Computed values

an interstitial O2 molecule in amorphous InGaZnO4 (charge -1, as a superoxide ion, with O bonded to In at 2.32 Å, In at 2.45 Å, and O bonded to In at 2.32 Å) was studied in DFT (r2SCAN) (remark: a learned potential made the glass), where its r(O–O) equals 1.323 Å, its highest local vibrational mode frequency of the defect (harmonic, frozen host) equals 1163 cm⁻¹ and its mean Bader charge on those oxygen atoms equals -0.38 e.